Q: What does HSE06 on r2SCAN geometries give for InGaZnO4 (R3m) containing 1.4×10²¹ cm⁻³ of Re_Zn defects (11.1% of Zn sites) (crystal with Ga and Zn in separate layers, periodic array of neutral dopants, at the undoped r2SCAN lattice, site symmetry 1, no spin-orbit coupling) (remark: not checked against measurements; another form is close in energy, and other methods may prefer it; unreliable, as the coarse k-mesh may polarize the carriers falsely)?
A: The spin splitting of the valence band edge (minority minus majority) is 0.049 eV and the spin splitting of the conduction band edge (minority minus majority) is -0.197 eV.

Q: What does HSE06 on r2SCAN+rVV10 geometries give for 2H-MoS2 (P63/mmc) with Sb on 6.25% of the S sites (2.3×10²¹ cm⁻³) (bulk layered crystal, periodic array of neutral dopants, at the undoped r2SCAN+rVV10 lattice, no spin-orbit coupling) (remark: not checked against measurements; unreliable, as the coarse k-mesh may polarize the carriers falsely; its carriers just fill a band of the ordered array, and might be free in a random alloy)?
A: The spin splitting of the valence band edge (minority minus majority) is 0.079 eV and the spin splitting of the conduction band edge (minority minus majority) is 0.050 eV.